Calculated properties

TiV2Cr (space group Immm, #71) | r2SCAN | formation energy per atom 0.05 eV/atom
Bi12RuO20 (space group I23, #197) | HSE06 | formation energy per atom -1.07 eV/atom
anti-La2O3-type Mg3Sb2 | r2SCAN+rVV10 | formation energy per atom -0.49 eV/atom [lab value: formation enthalpy -68 kcal/mol]
Ti5FeCo6 (space group Immm) | r2SCAN | formation energy per atom -0.36 eV/atom
TlTbCl4 (space group C2/c, #15) | r2SCAN+rVV10 | formation energy per atom -2.17 eV/atom
BaAg4Te3 (space group Cmcm, #63) | r2SCAN+rVV10 | formation energy per atom -0.51 eV/atom
Ca3Ni4Si4 (space group Immm, #71) | r2SCAN | formation energy per atom -0.58 eV/atom
Mo3Te3Br (space group R-3, #148) | r2SCAN+rVV10 | formation energy per atom -0.38 eV/atom